Calculated properties

With r²SCAN+rVV10 + SOC, we obtain for O2 on Se's site in free-standing monolayer 1T-HfSe2 (remark: a shallow level, mostly set by the cell's size; depends on the cell's size; one charge is never the lowest in HSE06 (negative U); such values missed their lab check) a transition level above valence band (-1/-2) of 0.47 eV, a transition level below conduction band (-1/-2) of 0.31 eV and a transition level relative to the vacuum level (-1/-2) of -5.24 eV. With ωB97M-V/SMD//B3LYP-D4, we obtain for HF₂⁻ attack on a WO₂(OH)-OWO₂OH cluster representing WO₃ with W–O bond rupture in aqueous medium (3 additional explicit waters, etchant concentration 1 mol/L, via initial coordination of the entering group to the metal) (remark: this method missed its lab check; rough, as its top isn't a saddle; the metal has fewer neighbors than in many solids, so may react far more easily than its film; the metal may hold too few waters; ωB97M-V's barriers on metals are below measured ones; forms with a further bridge, which can be much lower, were left out) a gas-phase electronic part of the Gibbs energy barrier at 25 °C of -23.9 kJ/mol, a continuum solvation part of the Gibbs energy barrier at 25 °C of 63.7 kJ/mol, a zero-point part of the Gibbs energy barrier at 25 °C of -2.5 kJ/mol, a thermal enthalpy part of the Gibbs energy barrier at 25 °C of -0.4 kJ/mol and an entropic (-TΔS) part of the Gibbs energy barrier at 25 °C of -0.4 kJ/mol. Calculations on a N-on-O substitution paired with an O vacancy in alpha-quartz silica (q = -1) with r2SCAN meta-GGA (remark: such values missed their lab check; the frozen core may make Si's shifts 10 to 20% too large) yield an initial-state Si 2p binding-energy shift from the perfect crystal (one atom 0.8 Å from the defect's centre) of -2.35 eV, an initial-state Si 2p binding-energy shift from the perfect crystal (one atom 2.3 Å from the defect's centre) of -1.33 eV and an initial-state Si 2p binding-energy shift from the perfect crystal (one atom 2.7 Å from the defect's centre) of -2.00 eV. Calculations on the Ga self-interstitial in gallium nitride (GaN) (lowest-energy configuration for each charge state) with r2SCAN meta-GGA (remark: not checked against measurements) yield a transition level above valence band (+3/+2) of 1.25 eV, a pressure coefficient of the transition level's height above the valence band (+3/+2) of 16 meV/GPa and a pressure coefficient of the transition level's depth below the conduction band (+3/+2) of 19 meV/GPa. Calculations on the reactant complex of the gas-phase reaction HF + Si(OCH3)(OSiH3)3 → Si(OH)(OSiH3)3 + CH3F (singlet; second reactant: a molecular model of a methoxy group; surface modeled: silica) with ωB97X-D3(BJ) yield a C-F distance (bond that the reaction forms) of 3.60 Å and a C-F Mayer bond order (bond that the reaction forms) of 0.00. Calculations on an In atom (bonded to 6 O; 2.70 Å from the defect) at interstitial H (charge +1; as a hydroxyl; nearest metals In at 2.7 Å, In at 2.7 Å, In at 2.9 Å, Ga at 2.9 Å and In at 3.0 Å) in amorphous In-Ga oxide (In:Ga = 1:1) with r2SCAN meta-GGA (remark: not checked against measurements; a learned potential made the glass; without the cell's charged background, about 0.2 eV higher per unit of positive charge; with the core hole its sign may differ) yield an initial-state In 1s binding-energy shift (relative to its element's mean in the defect-free film) of -0.25 eV and an initial-state In 1s binding-energy shift (relative to the same atom without the defect) of -0.02 eV. Calculations on the gas-phase electron-impact dissociative ionization CH₃OO + e⁻ → OCH₃⁺ (rearranged) + O + 2e⁻ (parent molecule: methylperoxyl radical) with CCSD(T)//ωB97X-D3(BJ) (remark: not checked against measurements) yield a thermochemical threshold energy at 0 K of 9.67 eV. Calculations on P42/nmc tetragonal Hf₀.₅Zr₀.₅O₂, Mg on 6.25% of cation sites, compensating O vacancies on 3.12% of O sites (in-plane cell vectors of the polar phase's (001) plane scaled by -2% biaxial strain, own orientation of lowest energy, one special quasi-random Hf₁₅Zr₁₅Mg₂O₆₂ cell) with DFT-LDA (remark: not checked against measurements) yield a mean optical permittivity of 5.23. With rev-vdW-DF2, we obtain for CH₃NCH₂* dissociation to CH₃NCH* + H* at the (111) surface of rhodium (remark: this method missed its lab check) an activation barrier from the adsorbed reactant of 0.41 eV and an energy of the transition state relative to the gas-phase reactant of -1.36 eV. Calculations on polar orthorhombic (Pca21) ZrO2 with Y on 6.25% of the cation sites and compensating vacancies on 1.56% of the O sites ((001) film at 0% biaxial strain, one quasi-random Zr30Y2O63 cell, single domain, axis 1 the long one and 3 along the polarization as counted from fluorite) with GGA-PBEsol (remark: not checked against measurements) yield an elastic constant C44 of 76 GPa, an elastic constant C55 of 73 GPa and an elastic constant C66 of 106 GPa. Calculations on the reaction HfCpCl3 → Hf(C5H5)Cl2* + Cl* (HfCpCl3 = trichloro(cyclopentadienyl)hafnium) at a full inhibitor layer of acetic acid (bound by AcOH → C2H3O2* + ½ H2; 7.4 per nm²) on clean tungsten (110) surface (in-plane cell area 1.48 nm²) with r²SCAN+rVV10 (remark: the inhibitors move aside, over an unknown barrier) yield a reacting Hf-Cl distance at the transition state of 3.17 Å and a reacting Cl-W distance at the transition state of 2.91 Å. Calculations on the reaction Ir(CH2CHCHCH2)Cp(g) + 5/4 NH3(g) → Ir(s) + 3/4 CpH(g) + CH2CHCHCH2(g) + 5/4 HCN(g) + 3/2 H2(g) with CCSD(T) with measured sublimation enthalpies yield a reaction enthalpy at 298 K of 1.90 eV. With PBEsol at r²SCAN's lattice, we obtain for a Sn-on-Ga substitution paired with an interstitial H atom in beta-gallium oxide in #12 (Cs-symmetric center with net charge 0 at a 6-coordinated gallium position) a mean distance from H to 2 Ga neighbours (for the defect's H) of 1.715 Å. With ωB97M-V without VV10//ωB97X-D3(BJ), we obtain for gaseous Co(O2CH)2 (name: bis(formato)cobalt) a dipole moment of 0.01 D. With PBEsol ΔSCF on HSE06 geometries, we obtain for a Hf atom (bonded to 7 O at 2.06 to 2.27 Å; 5.8 Å into the amorphous HfO2 from the interface) in a stack of amorphous HfO₂ film on amorphous Al₂O₃ (remark: atoms' shifts narrowly missed their lab check; one small model of the interface; the frozen core made Hf's shifts 21% too large in test molecules) a core-level Hf 4f binding-energy shift (relative to the mean line inside the amorphous HfO2) of 0.13 eV, an initial-state part of the Hf 4f shift (relative to the mean line inside the amorphous HfO2) of 0.14 eV and a final-state (screening) part of the Hf 4f shift (relative to the mean line inside the amorphous HfO2) of -0.01 eV. With rev-vdW-DF2, we obtain for the band of the C-H stretch of CH2 bonded to C and N (the higher in wavenumber of 2 such; one mode per cell) at the reacting site after the step Si-H* + Hf(NEtMe)4 → Si-NEtMe* + HfH(NEtMe)3 on 2×1-reconstructed (100) face of silicon with one hydrogen atom chemisorbed on every dimer atom (1.2 nm² per periodic cell) (remark: not checked against measurements; the product may have lower forms) an infrared intensity (per cell, field normal to the surface) of 5.7 km/mol.